Calculated properties

Task: estimate the r²SCAN+SOC result for Sb substituting for Sc in ScTe (P63/mmc) (1 in 16).
Answer: mean density of states in a window of roughly ±0.4 eV centred on E_F 0.671 states/eV per atom

Q: What does DFT (PBEsol) give for a neutral S vacancy in AgIn3As2S2 (P-4m2) (32-atom cell, from the pure elements)?
A: The defect formation enthalpy ΔH_f is 2.08 eV.

Q: What does DFT (r2SCAN) give for Bi_Ti (site 2 of 3) in monoclinic Ti2CrN3 (C2/m) (12.5% Bi) (remark: doubtful)?
A: The a is 13.15 Å, the b-axis lattice constant is 3.067 Å, the c is 6.020 Å, the doped-site bond distance d_avg, averaged over the 6 nearest neighbours is 2.300 Å and the atomic volume change ΔΩ/Ω_0 is 6.482 %.

Task: estimate the DFT (PBEsol) result for Ge_Co in cubic MnCo2Sn (Fm-3m) (12.5% Ge).
Answer: a 5.986 Å, doped-site bond distance d_avg, averaged over the 8 nearest neighbours 2.642 Å and atomic volume change ΔΩ/Ω_0 4.436 %

Task: estimate the DFT (r2SCAN) result for Sc4CBi2 (I4/mmm).
Answer: computed E_g 0.00 eV

Task: estimate the r²SCAN+rVV10 result for the (110) surface of Sc2RhZn (Fm-3m) (11.5 Å film).
Answer: γ_surf 1.61 J m-2

Q: What does r²SCAN+rVV10 give for tetragonal strontium chromate (SrCrO4) (I41/a)?
A: The directionally averaged hole effective mass (harmonic mean) is 2.894 m₀.

Task: estimate the hybrid DFT (HSE06) result for Ge_In (next to 3 P and 1 Sb) in trigonal In4P2AsSb (P3m1) (1 in 16) (remark: doubtful).
Answer: net spin magnetic moment per cell 0.000 μB and maximum atom-resolved spin moment 0.000 μB

Q: What does DFT (r2SCAN) give for the orthorhombic Au2Al (0 0 1) surface (Pnma) (13.3 Å film)?
A: The mean density of states in a window of roughly ±0.2 eV centred on E_F is 0.304 states/eV per atom.

Task: estimate the DFT (PBEsol) result for the trigonal Ru3RhPt2 (11-20) surface (P3m1) (6.8 Å film).
Answer: γ_surf 3.09 J m-2

Task: estimate the v2-sregTM result for Ir_Rh in cubic ScHfRhCo (F-43m) (1 in 8).
Answer: mean density of states in a window of roughly ±0.4 eV centred on E_F 0.508 states/eV per atom, spin polarisation of the electronic states near the Fermi level 32.90 %, net spin magnetic moment per cell 8.35 μB and maximum atom-resolved spin moment 1.233 μB

Q: What does DFT (PBEsol) give for neutral Va_Au (site 2 of 3) in monoclinic Au8In (C2/m) (27-atom cell)?
A: The average outward movement of the atoms coordinating the defect site is -0.056 Å and the largest displacement of a host atom is 0.141 Å.

Q: What does DFT (PBEsol) give for Cu_Co in tetragonal cobalt chromite (CoCr2O4) (I41/amd) (1 in 4) (remark: doubtful: two programs disagree under PBEsol)?
A: The computed energy gap between occupied and unoccupied states is 0.000 eV.

Task: estimate the SCAN+rVV10 result for Pb substituting for Al (site 2 of 5) in GaAl5As4Sb2 (P3m1) (1 in 20) (remark: doubtful: the moment doesn't fit the electron count, so bands are partly filled on this k-mesh).
Answer: computed energy gap between occupied and unoccupied states 0.000 eV

Task: estimate the rVV10 result for Ti_Ta (site 1 of 2) in 4Hc-tantalum diselenide (P63mc) (1 in 16).
Answer: energy of substitution -0.62 eV

Q: What does DFT (PBEsol) give for Y2Ni3IrGe4 (P-4m2)?
A: The mean density of states in a window of roughly ±0.4 eV centred on E_F is 0.477 states/eV per atom.